Calculated properties

formula	system	method	remark	segregation energy from a substitutional site in bulk Mo (negative if bound) [eV]
Rh at the Σ7 [-111] symmetric tilt boundary with a (321) boundary plane in bcc Mo	substituting for Mo 2.0 Å from the boundary plane, one solute atom per 0.93 nm²	r2SCAN	this method missed its lab check	-0.65